Simulation summary

Compound & Case & Functional & Remark & Energy of the +5/+3 transition level relative to the valence-band edge of In$_{0.5}$Ga$_{0.5}$As [eV] & Energy of the +4/+3 transition level relative to the valence-band edge of In$_{0.5}$Ga$_{0.5}$As [eV] \\
\hline
an As vacancy with added 2 H near the interface of Al2O3 on cation-terminated In0.5Ga0.5As(001) & 2.0 Å into the In0.5Ga0.5As from interface 1, the upper cation-terminated (001) face of In0.5Ga0.5As against Al2O3 & HISS & one site in one model; one charge is only metastable; the passivant doesn't stay bonded at the defect; includes a wider rearrangement of the stack; its depth differs with its charge; the same calculation in HSE06 missed its lab check & -0.30 & -0.91 \\